Q: What does MACE-MPA-0 (machine-learned potential) give for a neutral O vacancy (site 1 of 4) in CaGa4O7 (C2/c) (24-atom cell, from the pure elements)?
A: The formation enthalpy is 4.2 eV.

Task: estimate the TPSS result for substitutional F on the O site (next to 5 La and 1 Si) in La<sub>3</sub>Si<sub>2</sub>N<sub>3</sub>O<sub>4</sub> (Immm, orthorhombic) (with 25% fluorine).
Answer: computed largest gap near E<sub>F</sub> 0.814 eV and computed E<sub>gap</sub> (HOMO-LUMO) 0.000 eV

Q: What does PBEsol give for a (001) slab of B1 NbC (t<sub>film</sub> = 11.2 Å)?
A: The WF is 3.8 eV.
As measured, NbC (Fm-3m) has a work function of 3.8 eV.

Q: What does r²SCAN give for Ba4SnPbO8 (P2/m)?
A: The electron band mass is 0.54 m_0.

Task: estimate the HSE03 result for an ultrathin sheet of monoclinic CrCl<sub>3</sub> (1 layer thick).
Answer: E<sub>vac</sub> − E<sub>CBM</sub> 4.5 eV

Q: What does BLYP give for the (0001) surface of geikielite (MgTiO3) (R-3) (18.5 Å film) (remark: doubtful: it includes the strain energy of another functional's geometry)?
A: The surface formation energy is 1.0 J/m^2.

Q: What does PBEsol give for CdP<sub>2</sub> (I4<sub>1</sub>22, tetragonal)?
A: The isotropic shear modulus μ (Hill approximation) is 28.15 GPa, the Young's modulus (Voigt–Reuss–Hill average) is 72.01 GPa, the stiffness matrix element C11 is 64.70 GPa, the stiffness matrix element C12 is 45.87 GPa, the stiffness matrix element C13 is 40.91 GPa and the stiffness matrix element C33 is 115.6 GPa.

Task: estimate the PBEsol result for the (0001) surface of Fe2O3 (R-3c) (4.4 Å film) (remark: doubtful).
Answer: nearest-neighbor distance averaged over all atoms 1.787 Å, z<sub>max</sub> − z<sub>min</sub> of the slab's atomic positions 3.210 Å and shortest interatomic distance 1.764 Å

Q: What does PW91 give for a (010) slab of ordered TiSi<sub>0.5</sub>Ge<sub>0.5</sub> (C2/m, monoclinic) (t<sub>film</sub> = 5.4 Å)?
A: The computed band gap is 0.0 eV.

Q: What does PET-MAD-S 1.6+D3(BJ) (machine-learned potential) give for SnSSe (P3m1, trigonal)?
A: The V/N is 24 Å3/atom.

Q: What does PBE give for Sr<sub>3</sub>Zr<sub>3</sub>Mg<sub>2</sub> (P-4m2, tetragonal)?
A: The electronic density of states near the Fermi level (within about 0.4 eV) is 1.310 states/eV per atom.

Task: estimate the LDA result for ordered Sn<sub>0.2</sub>Ge<sub>0.4</sub>Si<sub>0.4</sub> (Cm, monoclinic) (remark: doubtful: it includes the strain energy of another functional's geometry).
Answer: E<sub>f</sub> 0.1 eV/atom